Calculations on Si$_{2}$H$_{6}$* → SiH$_{3}$SiH$_{2}$* + H* on Cl-precovered Co/Si-terminated CoSi(100) (8.5 Cl/nm²) (1.17 nm² surface supercell) with RPBE//rev-vdW-DF2 (remark: the surface itself rearranges; the layer rearranges into a higher form than its reference, and a lower one may exist) yield a reverse activation barrier from the separately adsorbed products of 0.14 eV.

Calculations on one impact of a neutral 25 eV Ar atom on α-cristobalite SiO2(101) with 4.9 F per nm² (incident along the normal, on a line that passes 0.67 Å from F 0.9 Å above the top and 1.21 Å from Si 0.6 Å below the top, slab at 0 K, depths below the host's highest atom, negative above it) with r²SCAN molecular dynamics (remark: one trajectory, not a mean) yield a total kinetic energy of the slab atoms after 54.7 fs of 9.90 eV, a total kinetic energy of the slab atoms after 102.6 fs of 8.79 eV, a total kinetic energy of the slab atoms after 122.7 fs of 8.82 eV, a total kinetic energy of the slab atoms after 141.4 fs of 8.37 eV, a total kinetic energy of the slab atoms after 177.4 fs of 8.72 eV and a total kinetic energy of the slab atoms after 219.4 fs of 7.18 eV.

With r2SCAN, we obtain for $\mathrm{Li_{i}}$ diffusion in wurtzite beryllium monoxide (path: the lowest for long-range travel within one plane, charge +1) (remark: not checked against measurements) a lowest eigenvalue of the saddle-point elastic dipole tensor relative to the orientation-averaged ground state (positive for lattice expansion) of 0.3 eV, an intermediate principal component of the activation elastic dipole, saddle point minus orientation-averaged ground state (positive if it expands the crystal) of 0.3 eV and a max. principal value of the migration dipole tensor, transition state minus orientational average of the ground state (> 0 for expansion) of 15.2 eV.

Calculations on the reaction Ti(CH3)Cl3(g) + Si2H6(g) → TiSi2(s) + H2(g) + CH4(g) + 3 HCl(g) with r²SCAN+rVV10//rev-vdW-DF2 (remark: this method missed its lab check, putting depositions too far uphill) yield a reaction energy (electronic) of 1.00 eV, a ΔG at 200 °C with each gas at 1 bar of -0.44 eV, a ΔG at 300 °C with each gas at 1 bar of -0.74 eV and a ΔG at 400 °C with each gas at 1 bar of -1.03 eV.

Calculations on the Sn-vacancy pair ($\mathrm{Sn_{Ga}}$–$\mathrm{V_{As}}$) in ZB gallium monoarsenide (charge state 0) with r2SCAN (remark: the vacancy's electrons may be shared out unevenly) yield an average Bader charge of 2 Ga atoms 4.3 Å from the defect center of 0.66 e, a Q_As (Bader, single atom at r = 4.8 Å from the defect centre) of -0.66 e, a Q_Ga (Bader, single atom at r = 5.1 Å from the defect centre) of 0.65 e and a Q_Ga (Bader, single atom at r = 5.7 Å from the defect centre) of 0.66 e.

With r2SCAN, we obtain for indium monoarsenide (space group F$\bar{4}$3m) (under uniaxial strain perpendicular to (111), in-plane lattice parameters fixed) a ΔV/V$_{0}$ at 1.2% tensile strain of 1.2 %, a ΔV/V$_{0}$ at 3% tensile strain of 3.0 %, a ΔV/V$_{0}$ at 6% tensile strain of 6.0 %, a ΔV/V$_{0}$ at 9% tensile strain of 9.0 %, a ΔV/V$_{0}$ at 12% tensile strain of 12.0 % and a ΔV/V$_{0}$ at 15% tensile strain of 15.0 %.

With ωB97X-D3(BJ), we obtain for gaseous Si(OMe)3(dmae) (name: (2-dimethylaminoethoxy)trimethoxysilane) a zero-point energy of 7.514 eV.

Calculations on a Ga atom (bonded to 4 O at 1.81 to 1.86 Å) (the lower in coupling of 2 such) in amorphous Ga-Zn-O with Ga:Zn = 5:1 (sample 6, generated by quenching, no defect introduced) with LAK on r²SCAN geometries (remark: such values missed their lab check; a learned potential made the glass) yield a NQCC C_Q for Ga-71 of -14.0 MHz.

Calculations on an O atom (bonded to 4 In; 2.71 Å from the defect) at an O vacancy with one H 2.9 Å away (charge -1; as H on metal; the missing O was bonded to 2 In, 1 Ga and 1 Zn; the metals nearest to the vacant site are Ga at 1.4 Å, In at 2.0 Å, In at 2.2 Å, Zn at 2.4 Å and Ga at 3.2 Å) in amorphous In-Ga-Zn oxide (In:Ga:Zn = 3:1:1) with LAK on r²SCAN geometries (remark: such values missed their lab check; a learned potential made the glass; the structure isn't a minimum in HSE06; it may ionize in a larger cell; metals trap two of the electrons, and in HSE06 such forms are almost never as stable as charge +1; the sign means little, as η is near 1) yield an oxygen-17 quadrupolar coupling C_Q of -1.75 MHz.

Calculations on an O atom (bonded to 3 In and 1 Zn; 3.40 Å from the defect) at interstitial H (charge -1; as H on metal; nearest metals Zn at 2.0 Å, In at 2.0 Å, Zn at 2.0 Å, Zn at 2.3 Å and Zn at 3.1 Å) in amorphous In-Zn oxide (In:Zn = 2:1) with r2SCAN (remark: not checked against measurements; a learned potential made the glass; it may ionize in a larger cell; usually not the lowest form at this charge; without the cell's charged background, about 0.2 eV higher per unit of positive charge; with the core hole its sign may differ) yield an initial-state oxygen 1s core-electron binding energy minus its mean value in the film without defects of -0.09 eV and an O 1s binding energy shift in the initial-state approximation, relative to the same atom without the defect of -0.03 eV.

With HSE06, we obtain for near-interface V_O, monoclinic ZrO$_{2}$(001) on amorphous SiO$_{2}$ (6.2 Å from interface 2 in a-SiO$_{2}$, coordinated by 2 Si) (remark: one site in one model) a net spin moment of the cell at charge +2 of 0.00 Bohr magnetons and a shortest Si-Si distance across the vacancy in charge state +2 of 4.43 Å.

Calculations on a Ga atom (bonded to 4 O; 2.35 Å from the defect) at interstitial H (charge +1; as a hydroxyl; nearest metals Ga at 2.3 Å, Ga at 2.3 Å, Ga at 2.5 Å, Ga at 2.5 Å and Ga at 3.1 Å) in amorphous Ga$_{2}$O$_{3}$ with LAK on r²SCAN geometries (remark: such values missed their lab check; a learned potential made the glass) yield a NQCC C_Q for Ga-71 of 19.8 MHz.